Calculated properties

At the r²SCAN+U level, monoclinic VMnF4 [P2_1/c] shows a shear modulus of 30.3 GPa, a Young's modulus of 82.5 GPa, a Poisson ratio of 0.36, a density of 3.92 g/cm³, a hydrostatic bulk modulus of 97.8 GPa and a universal anisotropy index of 3.5. At the r²SCAN+rVV10 level, cubic PuRb2Br6 [Fm-3m] shows an electron density of states mass of 8.2 m_e, an effective density of conduction states at 300 K of 5.8e+20 per cm³, a distance to the next conduction band of its spin of 0.01 eV, a hole density of states mass of 23 m_e, an effective density of valence states at 300 K of 2.8e+21 per cm³ and a distance to the next valence band of its spin of 0.07 eV. At the DFT (r2SCAN) level, monoclinic Au5AgPd6 [P2/m] shows an electrons per atom (filled shells, Pd 4d) of 9.4, a band centre from the Fermi level (filled shells, Pd 4d) of -2.01 eV, an electrons per atom (filled shells, Ag 4d) of 9.8, a band centre from the Fermi level (filled shells, Ag 4d) of -4.18 eV, an electrons per atom (filled shells, Au 5d) of 9.7 and a band centre from the Fermi level (filled shells, Au 5d) of -3.99 eV. At the DFT (r2SCAN) level, tetragonal Ga4PtSr2Ge3 [P-4m2] shows an energy of formation of -0.49 eV per atom. According to r²SCAN+rVV10, trigonal PuTbPBr2 [P3m1] has an absorption of a small sphere in water (400 to 700 nm) of 11 μm²/μm³ and an absorption of a small sphere in water (700 to 1350 nm) of 12 μm²/μm³. At the r²SCAN+U level, Ra2LaCu2TaO8 [P4/mmm] shows a volume of 14.1 Å³ per atom. At the hybrid DFT (HSE06) level, cubic LuTlCs2F6 [Fm-3m] shows a theoretical least direct gap of 6.30 eV, a theoretical band gap with spin-orbit coupling of 5.76 eV and a theoretical least direct gap with spin-orbit coupling of 5.88 eV. At the r²SCAN+rVV10 shifted to the HSE06 gap level, monoclinic Np2ScCs3S6 [C2/m] shows a theoretical onset above band gap of 0.26 eV, an onset of direct absorption at 10 per μm of 1.89 eV, a direct absorption at 589 nm of 13 per μm and an efficiency of an ideal solar cell 0.5 μm thick by direct absorption of 23.7 %. According to DFT (r2SCAN), tetragonal CuNi3Co2 [P4/mmm] has a shear modulus of 87.0 GPa, a Young's modulus of 230 GPa, a Poisson ratio of 0.32, a density of 9.24 g/cm³, a hydrostatic bulk modulus of 211 GPa and a universal anisotropy index of 2.8. At the r²SCAN+rVV10 level, monoclinic C13H23ClO [P2_1] shows a hole mass (along b) of 12 m_e and a hole mass (at 2° from a) of 14 m_e. According to DFT (r2SCAN), tetragonal BaC2 [I4/mmm] has a mean Bader charge (Ba) of 1.57 e and a mean Bader charge (C) of -0.78 e. According to r²SCAN+rVV10 shifted to the HSE06 gap, cubic BiK2Cs [Fm-3m] has a refractive index at long wavelengths of 2.76, an electronic permittivity of 7.61, a refractive index at 589 nm of 3.40, an onset of direct absorption at 1 per μm of 1.11 eV, a theoretical onset above band gap of 0.04 eV and an onset of direct absorption at 10 per μm of 1.80 eV.